Simulation summary

Task: estimate the PBEsol (partly with r²SCAN force constants) + T-matrix and Boltzmann transport result for Rh on In's site in ZnInGaO4 in R3m (ordered model, neutral, 1e20 defects/cm³) (remark: the same calculation in r2SCAN missed its lab check; the real, disordered material conducts heat much less well).
Answer: mean phonon-defect scattering rate from the force-constant change alone (0.5 THz) 0.0057 ns⁻¹, mean phonon-defect scattering rate from the force-constant change alone (1 THz) 0.084 ns⁻¹, mean phonon-defect scattering rate from the force-constant change alone (1.5 THz) 0.44 ns⁻¹, mean phonon-defect scattering rate from the force-constant change alone (2 THz) 1.5 ns⁻¹, mean phonon-defect scattering rate from the force-constant change alone (3 THz) 19 ns⁻¹ and mean phonon-defect scattering rate from the force-constant change alone (4 THz) 35 ns⁻¹

Task: estimate the r²SCAN + T-matrix and Boltzmann transport result for the point defect Ni(In) in bixbyite In2O3 in Ia-3, No. 206 (indium site with S6 site symmetry, charge -1, 2 unpaired electrons, no scattering by free carriers, 1e20 defects per cm³) (remark: this method missed its lab check on dopants that give free carriers; the defect's scattering is probably a little low; leaves out scattering by the defect's spin or reorientation).
Answer: mean phonon-defect scattering rate from the force-constant change alone (0.5 THz) 0.0036 ns⁻¹, mean phonon-defect scattering rate from the force-constant change alone (1 THz) 0.062 ns⁻¹, mean phonon-defect scattering rate from the force-constant change alone (1.5 THz) 0.35 ns⁻¹, mean phonon-defect scattering rate from the force-constant change alone (2 THz) 1.2 ns⁻¹, mean phonon-defect scattering rate from the force-constant change alone (3 THz) 13 ns⁻¹ and mean phonon-defect scattering rate from the force-constant change alone (4 THz) 17 ns⁻¹

Task: estimate the HSE06 (partly with r²SCAN force constants) + T-matrix and Boltzmann transport result for the point defect As(i) in beta-Ga2O3 in C2/m, No. 12 (defect charge +5, concentration 1e20 cm⁻³, carrier-phonon scattering not included) (remark: the same calculation in r2SCAN missed its lab check on dopants that give free carriers; the defect's scattering is probably a little low).
Answer: mean phonon-defect scattering rate from the force-constant change alone (1.5 THz) 52 ns⁻¹, mean phonon-defect scattering rate from the force-constant change alone (2 THz) 230 ns⁻¹, mean phonon-defect scattering rate from the force-constant change alone (3 THz) 260 ns⁻¹, mean phonon-defect scattering rate from the force-constant change alone (4 THz) 270 ns⁻¹ and mean phonon-defect scattering rate from the force-constant change alone (6 THz) 300 ns⁻¹

Q: What does r²SCAN + T-matrix and Boltzmann transport give for the point defect Cl(Sb) in AlSb (uncharged, Cl shifted off its lattice site, akin to an interstitial next to a vacancy, 1E20 defects per cm³) (remark: this method missed its lab check)?
A: The mean phonon-defect scattering rate from the force-constant change alone (0.5 THz) is 0.35 ns⁻¹, the mean phonon-defect scattering rate from the force-constant change alone (1 THz) is 27 ns⁻¹, the mean phonon-defect scattering rate from the force-constant change alone (1.5 THz) is 86 ns⁻¹, the mean phonon-defect scattering rate from the force-constant change alone (2 THz) is 71 ns⁻¹ and the mean phonon-defect scattering rate from the force-constant change alone (3 THz) is 73 ns⁻¹.

Task: estimate the PBEsol (partly with r²SCAN force constants) + T-matrix and Boltzmann transport result for the point defect S(Ge) in Ge (defect charge +2, concentration 1e20 cm⁻³, carrier-phonon scattering not included) (remark: the same calculation in r2SCAN missed its lab check on dopants that give free carriers; from a small supercell, whose images affect the defect strongly; the host's gap nearly or wholly closes in this functional; the force constants are rough; sensitive to a small gap between the defect's levels).
Answer: mean phonon-defect scattering rate from the force-constant change alone (0.5 THz) 0.027 ns⁻¹, mean phonon-defect scattering rate from the force-constant change alone (1 THz) 0.44 ns⁻¹, mean phonon-defect scattering rate from the force-constant change alone (1.5 THz) 2.9 ns⁻¹, mean phonon-defect scattering rate from the force-constant change alone (2 THz) 24 ns⁻¹, mean phonon-defect scattering rate from the force-constant change alone (3 THz) 14 ns⁻¹ and mean phonon-defect scattering rate from the force-constant change alone (4 THz) 98 ns⁻¹

Task: estimate the r²SCAN + T-matrix and Boltzmann transport result for the point defect Mo(Zn) in ZnO (q = +2, S = 2/2, without phonon–carrier scattering, n_def = 1×10²⁰ cm⁻³) (remark: this method missed its lab check on dopants that give free carriers; the defect's scattering is probably a little low; leaves out scattering by the defect's spin or reorientation; rough, as an atom is too loosely held to be harmonic; its structure depends on the supercell's size).
Answer: mean phonon-defect scattering rate from the force-constant change alone (1.5 THz) 91 ns⁻¹, mean phonon-defect scattering rate from the force-constant change alone (2 THz) 27 ns⁻¹, mean phonon-defect scattering rate from the force-constant change alone (3 THz) 60 ns⁻¹ and mean phonon-defect scattering rate from the force-constant change alone (4 THz) 65 ns⁻¹

Q: What does r²SCAN + T-matrix and Boltzmann transport give for the point defect Ag(Ge) in zinc blende Ge0.5Si0.5 (ordered model, q = -1, n_def = 1×10²⁰ cm⁻³, without phonon-carrier scattering) (remark: this method missed its lab check on dopants that give free carriers; rough, as its electronic state depends on the k-points; the real, disordered material conducts heat much less well; sensitive to a small gap between the defect's levels)?
A: The mean phonon-defect scattering rate from the force-constant change alone (0.5 THz) is 0.15 ns⁻¹, the mean phonon-defect scattering rate from the force-constant change alone (1 THz) is 3.3 ns⁻¹, the mean phonon-defect scattering rate from the force-constant change alone (1.5 THz) is 38 ns⁻¹, the mean phonon-defect scattering rate from the force-constant change alone (2 THz) is 220 ns⁻¹, the mean phonon-defect scattering rate from the force-constant change alone (3 THz) is 93 ns⁻¹ and the mean phonon-defect scattering rate from the force-constant change alone (4 THz) is 70 ns⁻¹.

Q: What does HSE06 (partly with r²SCAN force constants) + T-matrix and Boltzmann transport give for interstitial Ti in zinc-blende BP in F-43m (charge +1, 3 unpaired electrons, no free-carrier scattering, 1e20 defects/cm³) (remark: the same calculation in r2SCAN missed its lab check on dopants that give free carriers; leaves out scattering by the defect's spin or reorientation)?
A: The mean phonon-defect scattering rate from the force-constant change alone (1.5 THz) is 0.038 ns⁻¹, the mean phonon-defect scattering rate from the force-constant change alone (2 THz) is 0.12 ns⁻¹, the mean phonon-defect scattering rate from the force-constant change alone (3 THz) is 0.66 ns⁻¹, the mean phonon-defect scattering rate from the force-constant change alone (4 THz) is 2.3 ns⁻¹, the mean phonon-defect scattering rate from the force-constant change alone (6 THz) is 19 ns⁻¹ and the mean phonon-defect scattering rate from the force-constant change alone (8 THz) is 130 ns⁻¹.

Task: estimate the HSE06 (partly with r²SCAN force constants) + T-matrix and Boltzmann transport result for the point defect Ni(i) in AlN (net charge +1, 1 unpaired e⁻, 1E20 defects/cc, free-carrier scattering omitted) (remark: the same calculation in r2SCAN missed its lab check on dopants that give free carriers; the defect's scattering is probably a little low; leaves out scattering by the defect's spin or reorientation).
Answer: mean phonon-defect scattering rate from the force-constant change alone (2 THz) 3.1 ns⁻¹, mean phonon-defect scattering rate from the force-constant change alone (3 THz) 26 ns⁻¹, mean phonon-defect scattering rate from the force-constant change alone (4 THz) 110 ns⁻¹, mean phonon-defect scattering rate from the force-constant change alone (6 THz) 89 ns⁻¹, mean phonon-defect scattering rate from the force-constant change alone (8 THz) 120 ns⁻¹ and mean phonon-defect scattering rate from the force-constant change alone (12 THz) 140 ns⁻¹

Q: What does PBEsol (partly with r²SCAN force constants) + T-matrix and Boltzmann transport give for the point defect Al(i) in GaN (defect charge +1, concentration 1e20 cm⁻³, carrier-phonon scattering not included) (remark: the same calculation in r2SCAN missed its lab check on dopants that give free carriers; the defect's scattering is probably a little low; rough, as an atom is too loosely held to be harmonic)?
A: The mean phonon-defect scattering rate from the force-constant change alone (1 THz) is 0.40 ns⁻¹, the mean phonon-defect scattering rate from the force-constant change alone (1.5 THz) is 26 ns⁻¹, the mean phonon-defect scattering rate from the force-constant change alone (2 THz) is 45 ns⁻¹, the mean phonon-defect scattering rate from the force-constant change alone (3 THz) is 16 ns⁻¹, the mean phonon-defect scattering rate from the force-constant change alone (4 THz) is 69 ns⁻¹ and the mean phonon-defect scattering rate from the force-constant change alone (6 THz) is 99 ns⁻¹.

Q: What does PBEsol (partly with r²SCAN force constants) + T-matrix and Boltzmann transport give for interstitial Fe in MgO in Fm-3m (charge +3, 5 unpaired electrons, no free-carrier scattering, 1e20 defects/cm³) (remark: the same calculation in r2SCAN missed its lab check on dopants that give free carriers; the defect's scattering is probably a little low; leaves out scattering by the defect's spin or reorientation)?
A: The mean phonon-defect scattering rate from the force-constant change alone (2 THz) is 360 ns⁻¹, the mean phonon-defect scattering rate from the force-constant change alone (3 THz) is 610 ns⁻¹, the mean phonon-defect scattering rate from the force-constant change alone (4 THz) is 610 ns⁻¹, the mean phonon-defect scattering rate from the force-constant change alone (6 THz) is 280 ns⁻¹, the mean phonon-defect scattering rate from the force-constant change alone (8 THz) is 260 ns⁻¹ and the mean phonon-defect scattering rate from the force-constant change alone (12 THz) is 360 ns⁻¹.

Q: What does PBEsol (partly with r²SCAN force constants) + T-matrix and Boltzmann transport give for the point defect Ir(C) in 4H-SiC in P6_3mc, No. 186 (4H polytype, C k site, charge state -1, Ir relaxed off-site, free-carrier scattering neglected, defect concentration 1×10²⁰ cm⁻³) (remark: the same calculation in r2SCAN missed its lab check on dopants that give free carriers; the defect's scattering is probably a little low; from a small supercell, whose images affect the defect strongly)?
A: The mean phonon-defect scattering rate from the force-constant change alone (2 THz) is 0.30 ns⁻¹, the mean phonon-defect scattering rate from the force-constant change alone (3 THz) is 1.8 ns⁻¹, the mean phonon-defect scattering rate from the force-constant change alone (4 THz) is 7.0 ns⁻¹, the mean phonon-defect scattering rate from the force-constant change alone (6 THz) is 83 ns⁻¹, the mean phonon-defect scattering rate from the force-constant change alone (8 THz) is 130 ns⁻¹ and the mean phonon-defect scattering rate from the force-constant change alone (12 THz) is 100 ns⁻¹.

Q: What does PBEsol (partly with r²SCAN force constants) + T-matrix and Boltzmann transport give for the point defect Cu(i) in corundum (Al2O3) (net charge +2, 1 unpaired e⁻, 1E20 defects/cc, free-carrier scattering omitted) (remark: the same calculation in r2SCAN missed its lab check on dopants that give free carriers; the defect's scattering is probably a little low; leaves out scattering by the defect's spin or reorientation; sensitive to a small gap between the defect's levels)?
A: The mean phonon-defect scattering rate from the force-constant change alone (2 THz) is 4.2 ns⁻¹, the mean phonon-defect scattering rate from the force-constant change alone (3 THz) is 28 ns⁻¹, the mean phonon-defect scattering rate from the force-constant change alone (4 THz) is 100 ns⁻¹, the mean phonon-defect scattering rate from the force-constant change alone (6 THz) is 190 ns⁻¹, the mean phonon-defect scattering rate from the force-constant change alone (8 THz) is 190 ns⁻¹ and the mean phonon-defect scattering rate from the force-constant change alone (12 THz) is 200 ns⁻¹.